DFT results

Ni3Zn2Ga2 intermetallic in No. 166
functional: r²SCAN
mean Ni Bader volume: 12.5 Å^3
mean Zn Bader volume: 13.4 Å^3
mean Ga Bader volume: 12.7 Å^3